First-principles data

At the revTPSS level, CuAl2-type CrSb₂ (ferromagnetic (110) sheets with alternating magnetization) (remark: doubtful: it includes the strain energy of another functional's geometry) shows an energy relative to the FM-initialized state of -2.39 meV per Cr atom.